| Formula | Space group | Case | Functional | Lattice thermal conductivity within one 100 nm grain (a) [W/(m K)] | Lattice thermal conductivity within one 100 nm grain (b) [W/(m K)] | Lattice thermal conductivity within one 100 nm grain (c) [W/(m K)] |
|---|---|---|---|---|---|---|
| Ca₂AlCrO₅ | Ima2, No. 46 | at a temperature of 600 K | r2SCAN+U | 2.5 | 2.6 | 2.8 |
| MgZnTi2O6 | R3 | at 600 K | r2SCAN | 3.0 | 3.0 | 2.5 |
| KNa₃WO₅ | C2/m, No. 12 | at a temperature of 300 K | r2SCAN | 1.8 | 1.8 | 1.2 |
| La₂ScVS₆ | P2₁/c, No. 14 | at a temperature of 600 K | r2SCAN | 0.99 | 1.2 | 1.4 |
| NiAs-type magnesium selenide | - | at a temperature of 300 K | r2SCAN | 3.5 | 3.5 | 4.8 |
| CaSbAsO6 | P-31c | at 300 K | r2SCAN | 9.4 | 9.4 | 3.6 |
| Ca₂RuSbO₆ | P2₁/c, No. 14 | at a temperature of 600 K | r2SCAN | 2.8 | 2.9 | 2.6 |
| Sr2YbNbO6 | P21/c | at 600 K | r2SCAN | 1.6 | 1.5 | 1.6 |
| ordered Bi₂Te₂.₅S₀.₅ | Cm, No. 8 | at a temperature of 300 K | r2SCAN+rVV10 | 0.31 | 1.1 | 0.93 |
| praseodymium pentaphosphide (PrP₅) | P2₁/m, No. 11 | at a temperature of 300 K | r2SCAN | 2.7 | 4.8 | 3.6 |
| Ba3ZrIr2O9 | P63/mmc | at 300 K | r2SCAN | 3.1 | 3.1 | 3.4 |
| Sr₃MgGe₂ | Ibam, No. 72 | at a temperature of 600 K | r2SCAN | 0.77 | 0.71 | 0.78 |
| SrHo₂S₄ | Pnma, No. 62 | at a temperature of 300 K | r2SCAN | 1.0 | 2.8 | 1.3 |
| YbBi₂O₄I | P4/mmm, No. 123 | at a temperature of 300 K | r2SCAN | 6.3 | 6.3 | 0.88 |
| Sr₂Zr₇O₁₆ | R-3, No. 148 | at a temperature of 600 K | r2SCAN | 2.8 | 2.8 | 2.9 |
| K2SrCeSe4 | P2/m | at 300 K | r2SCAN+rVV10 | 2.6 | 3.6 | 1.6 |